Calculated properties

Crystal, Case, Theory, Remark, "Solute binding energy at the most stable site relative to an interstitial site in bulk Mo, negative if bound [eV]"
O at the Σ17 (530)[001] symmetric tilt boundary in bcc Mo, one solute atom per 0.87 nm², RPBE, the same calculation in r2SCAN missed its lab check, -2.09